First-principles data

optB88-vdW predicts that SnSeTe (space group I2₁2₁2₁) (remark: doubtful: it relaxed to a cell whose proportions differ from the given one's by over 8%) has a calculated minimum direct band gap of 0.423 eV.
GW (G₀W₀@PBEsol) predicts that GeCl₂F₃I (space group Cmce) has a calculated minimum direct band gap of 4.735 eV.
HSE12s gives SnNa₂F₆ (space group P-31m) a calculated minimum direct band gap of 8.336 eV.
DFT-LDA gives MgS (space group P6₃mc) a calculated minimum direct band gap of 3.210 eV.